otherwise hydrogen-terminated Si(001) 2x1 surface, reaction Si2H6(g) → SiH3* + SiH3* (dissociative adsorption) at the two atoms of one dimer (bare Si and bare Si), 2.36 nm² surface cell / HSE06-D3(BJ)//r2SCAN+rVV10 (remark: r2SCAN+rVV10 missed its lab check on barriers) / ΔE‡ (from the adsorbed state): 0.59 eV / TS energy vs. separated reactants: -0.05 eV / reverse reaction barrier: 2.84 eV / maximum uphill energy along the reaction pathway, from any state to any later one: 0.59 eV
clean Si(001)-2×1, reaction SiH4(g) → SiH3* + H* (dissociative adsorption) at neighbouring atoms of two dimers in one row (bare Ge and bare Ge), 2.36 nm² cell / RPBE//r2SCAN+rVV10 (remark: r2SCAN+rVV10 missed its lab check on barriers; a state with two lone dangling bonds may have a lower, spin-polarized form) / ΔE‡ (from the adsorbed state): 0.48 eV / TS energy vs. separated reactants: 0.67 eV / reverse reaction barrier: 1.34 eV / maximum uphill energy along the reaction pathway, from any state to any later one: 0.67 eV
clean Si(001)-2×1 at an in-plane strain of +3.0%, reaction Al (adatom) + Si (top layer) → Al (top layer) + Si (adatom) (an adatom's exchange into the top layer), 2.51 nm² surface cell / RPBE//r2SCAN+rVV10 (remark: not checked against measurements; a bare dimer is flat rather than buckled in some state; its electronic state is in doubt; on this stretched face a flat dimer may be lower) / activation barrier: 0.91 eV / reverse reaction barrier: 0.49 eV
amorphous SiO<sub>2</sub> with 4.1×10¹⁴ OH/cm², reaction OH* + FC6H4NH2 → C6H5FN* + H2O, 1.45 nm² supercell / r2SCAN+rVV10 (remark: this method missed its lab check on barriers; one patch of a glass that a learned potential made; the slab has a lower form) / barrier height measured from the adsorbed state: 1.65 eV / apparent activation energy relative to the separated reactants: 0.51 eV
H-covered 4H-SiC(000-1) with bilayer steps, reaction CH4(g) + H* → CH3* + H2(g) (exchange with a surface group; the two bonds swap partners) at a surface Si atom at a step's edge, 2.62 nm² cell / rev-vdW-DF2//r2SCAN+rVV10 (remark: not checked against measurements) / ΔE‡ (from the adsorbed state): 3.48 eV / TS energy vs. separated reactants: 3.33 eV / barrier for the back reaction of the adsorbed products: 3.04 eV / overall energy barrier including desorption (largest rise from any state to a later one): 3.48 eV
bare Ru(0001), reaction Hf(OtBu)4 → Hf(OtBu)3* + OtBu* (Hf(OtBu)4 = tetrakis(tert-butoxo)hafnium), 1.57 nm² cell / rev-vdW-DF2//r2SCAN+rVV10 (remark: r2SCAN+rVV10 missed its lab check on barriers; a lower path may exist; crowded by its periodic images; the saddle may be that of another motion) / barrier height measured from the adsorbed state: 0.44 eV / apparent activation energy relative to the separated reactants: -1.66 eV
amorphous Al<sub>2</sub>O<sub>3</sub> slab with a coverage of 7.2 OH nm⁻², holding the O-Ru(PhEt)(Et-chd·H)* complex from addition of Ru(PhEt)(Et-chd) to O-H*, reaction Ru(PhEt)(Et-chd·H)* + H2 → Ru(Et-chd·H)(H2)* + PhEt (with further changes of bonds), 1.11 nm² supercell / ωB97M-V//r2SCAN+rVV10 (remark: not checked against measurements; a higher saddle may lie on the way; a lower path may exist; one patch of a glass that a learned potential made; the slab has a lower form) / barrier height measured from the adsorbed state: 0.47 eV / apparent activation energy relative to the separated reactants: 0.34 eV
amorphous organosilicate dielectric (SiCOH) averaging 0.67 methyl groups per silicon atom (simulated as Si<sub>27</sub>C<sub>18</sub>O<sub>45</sub>H<sub>54</sub>), reaction Si-O + HCl → Si-Cl + H-O of one molecule with one Si-O bond, for the bond with the lowest-energy transition state found / rev-vdW-DF2 on r2SCAN+rVV10 geometries (remark: barely checked against measurements; the glass is a bond-switching model; probably about 0.2 eV too low, to judge by coupled cluster on molecules) / E<sub>TS</sub> − E(lowest state of the molecule beside the bond): 0.89 eV
β-Si3N4(0001) with 6.0 NH2 and 6.0 NH per nm², reaction N-H* + Ta(NMe2)5 → N-Ta(NMe2)4* + HNMe2 (first ligand exchange), 1.50 nm² cell / HSE06-D3(BJ)//r2SCAN+rVV10 (remark: r2SCAN+rVV10 missed its lab check on barriers) / ΔE‡ (from the adsorbed state): 1.61 eV / TS energy vs. separated reactants: 0.81 eV / barrier for the back reaction of the adsorbed products: 0.51 eV
Au(111) with 7.7 F per nm² on its terrace, etch step *AuF2 + *F → AuF3(g) (the Au is an adatom, and takes F from the terrace), 1.16 nm² cell / r2SCAN+rVV10 (remark: not checked against measurements; a higher saddle may lie on the way; a lower path may exist; a structure isn't fully relaxed) / activation barrier: 0.69 eV / E<sub>TS</sub> − E<sub>products</sub>(ads): 0.35 eV
Ge(110) with H termination away from the reaction site, reaction PH3(g) → PH2* + H* (dissociative adsorption) at two bonded surface atoms (bare Ge and bare Ge), 1.36 nm² surface cell / r2SCAN+rVV10 (remark: this method missed its lab check on barriers) / ΔE‡ (from the adsorbed state): 0.81 eV / TS energy vs. separated reactants: -0.06 eV / reverse reaction barrier: 1.59 eV
clean InP(110), reaction PH2C(CH3)3(g) → PHC(CH3)3* + H* (dissociative adsorption; PHC(CH3)3 goes to the In atom and H to the P atom) at two bonded surface atoms (bare In and bare P), 1.47 nm² cell / r2SCAN+rVV10 (remark: this method missed its lab check on barriers) / intrinsic activation energy (adsorbed state to transition state): 1.33 eV / energy of the transition state with respect to the infinitely separated reactants: 0.16 eV / reverse barrier height: 1.04 eV
GaAs(110), with one OH on each top Ga and one H on each top As, etch step *Ga + *OH + HBr(g) → *Ga-Br + H2O(g) (HBr turning OH into H2O), 1.35 nm² surface cell / HSE06-D3(BJ)//r2SCAN+rVV10 (remark: not checked against measurements; a higher saddle may lie on the way; the saddle covers only a later part of the step; the surface is metastable, as it has a lower form) / reaction barrier with respect to the path's starting point: 0.08 eV / E<sub>TS</sub> relative to the separated reactants: -1.04 eV / overall barrier including desorption (largest rise from any state to a later one): 0.50 eV
clean NiO(100) surface, etch step CHF3(g) → CHF2 (near the surface, with no covalent bond to it) + F (on 1 Ni) (CHF3 breaking its C-F bond), 1.38 nm² surface cell / rev-vdW-DF2//r2SCAN+rVV10 (remark: not checked against measurements; its electronic state is in doubt; no Hubbard U) / barrier height measured from the adsorbed state: 1.97 eV / E<sub>TS</sub> relative to the separated reactants: 1.74 eV / E<sub>a</sub>,rev: 0.30 eV / effective activation energy E<sub>a</sub>,eff (largest uphill climb from any state to a later one): 1.97 eV
amorphous MoO<sub>3</sub>, OH coverage 4.1 nm⁻² (native MoOx model), reaction HfCl4 → HfCl3* + Cl*, 1.46 nm² supercell / ωB97M-V//r2SCAN+rVV10 (remark: r2SCAN+rVV10 missed its lab check on barriers; from a constrained structure, not a true saddle; one patch of a glass that a learned potential made) / barrier height measured from the adsorbed state: 0.65 eV / apparent activation energy relative to the separated reactants: -0.46 eV
clean Pt(111), reaction RuCpEt(CO)2 → Ru(C5H5)(CO)2* + Et* (RuCpEt(CO)2 = dicarbonyl(cyclopentadienyl)(ethyl)ruthenium), 1.07 nm² supercell / RPBE//r2SCAN+rVV10 (remark: r2SCAN+rVV10 missed its lab check on barriers; a lower path may exist; its electronic state is in doubt) / barrier height measured from the adsorbed state: 0.97 eV / apparent activation energy relative to the separated reactants: 1.15 eV
bare TiN(100), reaction Ru(dmbd)(CO)3 → Ru(CO)3* + dmbd* (Ru(dmbd)(CO)3 = tricarbonyl(2,3-dimethylbutadiene)ruthenium) at a full inhibitor layer of ethanol (bound by EtOH → C2H5O* + ½ H2; 6.7 per nm²), less one molecule per cell,, 1.78 nm² cell / optB88-vdW//r2SCAN+rVV10 (remark: not checked against measurements; a structure isn't fully relaxed; from a constrained structure, not a true saddle; its electronic state is in doubt) / barrier height measured from the adsorbed state: 2.27 eV
clean (-111) facet of m-HfO<sub>2</sub>, etch step CH3F(g) → CH3 (on 1 O) + F (on 1 Hf) (CH3F breaking its C-F bond), 1.31 nm² surface cell / r2SCAN+rVV10 (remark: not checked against measurements) / barrier height measured from the adsorbed state: 1.44 eV / E<sub>TS</sub> relative to the separated reactants: 0.64 eV / E<sub>a</sub>,rev: 2.71 eV
clean W(110), reaction SiH(NMe2)3 → Si(NMe2)3* + H* (SiH(NMe2)3 = tris(dimethylamino)silane) at a full inhibitor layer of aniline (bound by aniline → C6H6N* + ½ H2; 2.0 per nm²), 1.48 nm² supercell / rev-vdW-DF2//r2SCAN+rVV10 (remark: not checked against measurements; its electronic state is in doubt) / barrier height measured from the adsorbed state: 0.66 eV
AlN (000-1) face covered with adsorbed hydrogen, reaction SiH4(g) + H* → SiH3* + H2(g) (exchange with a surface group; the molecule's H atom bonds to the surface group's H atom, and the rest of the molecule stays on the surface) at a surface N atom, fractional H surface coverage 0.75, slab supercell with 1.00 nm² surface area per side / HSE06-D3(BJ)//r2SCAN+rVV10 (remark: not checked against measurements) / ΔE‡ (from the adsorbed state): 0.69 eV / TS energy vs. separated reactants: 0.18 eV / barrier for the back reaction of the adsorbed products: 0.70 eV / overall energy barrier including desorption (largest rise from any state to a later one): 0.69 eV
otherwise uncovered germanium (001) surface with 2×1 periodicity, reaction GeH3* → GeH2* + H* (decomposition of an adsorbed fragment; the group's H moves to a surface Ge atom that is three or more bonds from its site, and its Ge atom bonds to a surface Ge atom that is two bonds from its site) at the two atoms of one dimer (Ge-GeH3 and Sn-H), 2.56 nm² surface cell / HSE06-D3(BJ)//r2SCAN+rVV10 (remark: r2SCAN+rVV10 missed its lab check on barriers; a lower path may exist; the saddle covers only part of the step) / activation barrier: 1.26 eV